Simulation summary

CoGa2O4 (Imma) by r2SCAN+D3 -> ΔE_f -1.9 eV/atom